Relaxed structures from a DFT study of one impact of a neutral 35 eV Ar atom on initially bare Si(100), with buckled dimers (p(2×2)), after adding 10.2 Cl per nm²; incident along the normal, on a line that passes 1.55 Å from Cl 0.7 Å below the top and 1.81 Å from Cl 1.9 Å below the top

They can include metastable forms, forms that only their symmetry keeps from distorting, and reference structures, such as a clean host or a free molecule. Many lattices were held, and may come from another functional. Learned potentials proposed many of the starting structures, and made any amorphous part.

A slab after an impact (24 Cl, 32 H and 144 Si atoms), relaxed in r2SCAN with the first 64 atoms held:
200
Lattice="10.8715 10.8715 0 -10.8715 10.8715 0 0 0 29.7" pbc="T T F"
H -1.903 3.509 2
H 3.515 3.532 2.007
H -0.791 4.621 2
H 4.622 4.638 2.007
H -4.622 6.233 2.007
H 0.791 6.251 2
H -3.515 7.339 2.007
H 1.903 7.362 2
H -7.338 8.945 2
H 3.533 8.945 2
H -1.92 8.968 2.007
H 8.951 8.968 2.007
H -6.227 10.056 2
H -0.814 10.074 2.007
H 4.644 10.056 2
H 10.057 10.074 2.007
H -10.057 11.669 2.007
H -4.644 11.687 2
H 0.814 11.669 2.007
H 6.227 11.687 2
H -8.951 12.775 2.007
H -3.533 12.798 2
H 1.92 12.775 2.007
H 7.338 12.798 2
H -1.903 14.381 2
H 3.515 14.404 2.007
H -0.791 15.492 2
H 4.621 15.51 2.007
H -4.622 17.105 2.007
H 0.791 17.123 2
H -3.515 18.211 2.007
H 1.903 18.234 2
Si 0 0 2.928
Si -2.718 2.718 2.928
Si 2.718 2.718 2.928
Si -5.436 5.436 2.928
Si 0 5.436 2.928
Si 5.436 5.436 2.928
Si -8.154 8.154 2.928
Si -2.718 8.154 2.928
Si 2.718 8.154 2.928
Si 8.154 8.154 2.928
Si -5.436 10.872 2.928
Si 0 10.872 2.928
Si 5.436 10.872 2.928
Si -2.718 13.589 2.928
Si 2.718 13.589 2.928
Si 0 16.307 2.928
Si -1.359 1.359 4.287
Si -4.077 4.077 4.287
Si 1.359 4.077 4.287
Si -6.795 6.795 4.287
Si -1.359 6.795 4.287
Si 4.077 6.795 4.287
Si -9.513 9.513 4.287
Si -4.077 9.513 4.287
Si 1.359 9.513 4.287
Si 6.795 9.513 4.287
Si -6.795 12.231 4.287
Si -1.359 12.231 4.287
Si 4.077 12.231 4.287
Si -4.077 14.948 4.287
Si 1.359 14.948 4.287
Si -1.359 17.666 4.287
Si 0.001 2.722 5.641
Si -2.711 5.429 5.628
Si 2.7 5.454 5.643
Si -5.436 8.157 5.637
Si -0.011 8.16 5.634
Si 5.439 8.16 5.645
Si -8.164 10.888 5.623
Si -2.719 10.863 5.644
Si 2.713 10.88 5.628
Si -5.437 13.586 5.634
Si 0.01 13.591 5.644
Si 5.444 13.574 5.639
Si -2.714 16.305 5.631
Si -0.002 19.023 5.629
Si 8.159 10.86 5.652
Si 2.718 16.302 5.656
Si 1.371 1.37 6.993
Si -1.35 4.09 6.994
Si 4.077 4.091 6.965
Si -4.08 6.77 6.971
Si 1.331 6.822 7.006
Si -1.367 9.499 7.009
Si 4.079 9.547 6.979
Si -6.789 9.553 6.96
Si -4.092 12.212 6.99
Si 1.355 12.21 7.002
Si 6.786 12.208 7.012
Si 4.072 14.908 6.998
Si -1.344 14.962 6.987
Si -4.068 17.651 6.987
Si 1.345 17.684 6.998
Si -1.332 20.374 7.004
Si -2.696 2.699 8.321
Si 2.722 2.754 8.328
Si 5.421 5.438 8.331
Si -2.742 8.12 8.343
Si -8.151 8.217 8.294
Si 2.701 8.222 8.314
Si -2.717 13.586 8.295
Si 5.451 16.265 8.322
Si -2.688 18.99 8.34
Si -0.032 5.469 8.379
Si -10.829 10.862 8.357
Si -5.482 10.894 8.378
Si -0.007 10.86 8.367
Si 5.418 10.866 8.4
Si 2.743 13.52 8.374
Si 0.007 16.315 8.376
Si 4.037 6.845 9.619
Si -4.072 14.916 9.644
Si 4.051 17.678 9.564
Si -1.331 1.344 9.675
Si 1.373 4.111 9.675
Si 6.793 9.439 9.669
Si -4.139 9.459 9.666
Si -9.387 9.601 9.748
Si -1.411 12.217 9.673
Si -6.782 12.344 9.742
Si 1.372 14.899 9.671
Si 6.81 14.89 9.691
Si -1.414 6.802 9.775
Si 1.38 9.554 9.752
Si 4.065 12.195 9.849
Si -1.338 17.676 9.772
Si 2.811 16.257 10.931
Si 0.029 2.729 10.998
Si 2.692 5.527 11.003
Si -5.517 8.061 11.034
Si 5.418 8.112 11.031
Si 8.153 10.804 10.959
Si -2.864 10.881 10.987
Si -0.026 13.577 11.018
Si -2.796 16.286 11.049
Si 0.12 19.08 11.04
Si -2.78 5.377 11.118
Si 0.012 8.171 11.057
Si -5.423 13.686 11.133
Si -8.089 11.036 11.197
Si 5.51 13.551 11.153
Si 2.718 10.835 11.267
Si 6.24 6.264 12.231
Si -1.348 9.641 12.236
Si 4.479 4.669 12.271
Si -4.649 6.251 12.255
Si -6.346 9.861 12.267
Si 4.565 15.404 12.287
Si 1.379 17.503 12.277
Si -1.173 20.542 12.295
Si -1.399 3.97 12.384
Si 1.315 6.798 12.449
Si 6.86 12.08 12.44
Si -1.584 14.787 12.369
Si 4.037 9.258 12.514
Si -4.266 12.113 12.469
Si 1.295 12.328 12.537
Si 1.43 1.655 12.578
Si 0.232 15.753 13.376
Cl -2.353 8.402 13.541
Si -0.38 0.571 13.627
Si 0.185 5.112 13.627
Si -0.567 11.356 13.611
Cl -2.039 19.204 13.611
Si 5.422 10.711 13.733
Si -2.359 12.966 13.671
Si 8.649 13.027 13.654
Si 3.075 7.498 13.836
Si -5.818 11.133 14.098
Si 1.742 14.075 14.102
Si 1.83 3.467 14.197
Cl -4.591 6.57 14.308
Cl -4.239 17.264 14.268
Si 2.354 17.468 14.398
Si 3.623 15.434 14.468
Si 3.844 4.674 14.559
Cl 4.104 12.052 14.623
Cl -5.517 14.104 15.095
Cl -0.698 5.843 15.341
Cl 6.415 9.89 15.325
Cl 0.344 16.963 15.348
Cl -7.897 8.226 15.436
Cl 2.397 8.661 15.439
Cl -4.597 10.136 15.468
Cl -0.397 10.575 15.499
Cl -0.087 21.423 15.468
Cl -2.448 13.535 15.646
Cl 8.089 13.517 15.578
Cl 1.225 2.705 16.031
Cl 1.112 13.532 15.995
Si 4.331 15.314 16.771
Si 3.763 5.355 16.892
Cl -4.821 5.405 17.259
Cl 5.137 6.821 17.288
Cl 1.942 6.017 17.524
Cl 4.483 13.453 17.562
Cl 2.814 16.272 17.767
Cl -6.664 14.664 18.143
